formula	space group	method	result
Mn₂Co₂NiRhAl₂	P-4m2	r2SCAN	wavelength (dip in reflectance) 440 nm; reflectance (dip in reflectance) 45 %
Li₂Cu₂HfS₄	C2/m	r2SCAN	volume 17 Å³/atom
TiNbRu2	P4/mmm	r2SCAN	interband ε2 (0.5 eV) 54; interband ε2 (0.75 eV) 64; interband ε2 (1 eV) 42; interband ε2 (1.25 eV) 25; interband ε2 (1.5 eV) 24; interband ε2 (2 eV) 31
YMn₂CP	Cmcm	r2SCAN	states at the Fermi level 0.20 per eV per atom
Ba₃Lu₂O₇	I4/mmm	r2SCAN	net moment 0.2 μB/atom
TlHgNpBr₆	P312	r2SCAN+rVV10 shifted to the HSE06 gap	refractive index at long wavelengths 2.17; electronic permittivity 4.72; refractive index at 589 nm 2.53; birefringence at long wavelengths 0.010; birefringence at 589 nm 0.673; onset of direct absorption at 1 per μm 1.83 eV
K2NiCl2F2	C2/m	r2SCAN+U	nearest neighbours (Ni–F) 1.92 Å; nearest neighbours (K–F) 2.52 Å; nearest neighbours (Ni–Cl) 2.53 Å
K2PuAl2Sb4	C2/m	HSE06	calculated band gap 0.0 eV